Computed values

- amorphous Si₃N₄ with NH₂ and NH surface densities of 4.3 and 4.3 nm⁻², respectively, surface N atom (bonded to 3 Si; 3.6 Å below the adsorbate-free surface's top heavy atom) beside reacted MeSO3H (split into CH3O3S (on Si) and H (on N)), coverage 0.86 per nm²: PBEsol ΔSCF on r2SCAN+rVV10 geometries (remark: its lab check passed, but had no case like this; one small patch, and a learned potential made the glass; the surface is metastable, as it has a lower form; other products may be lower) N 1s core-level binding energy (CLBE, from the surface's pre-adsorption vacuum level, aligned to one measured peak) 401.30 eV, N 1s chemical shift referenced to the substrate's own N 1s line 0.14 eV
- OH-terminated α-cristobalite SiO₂(101) bearing 4.9 single Si–OH groups per square nanometer, N atom (in a molecule with no bond to the surface; bonded to 2 H and C; accepting an H bond from O, donating an H bond to O) of intact adsorbed (3-aminopropyl)triethoxysilane, coverage 0.61 per nm²: r2SCAN ΔSCF on r2SCAN+rVV10 geometries (remark: its lab check passed, but had no case like this) N 1s core-level binding energy (CLBE, from the surface's pre-adsorption vacuum level, aligned to one measured peak) 405.01 eV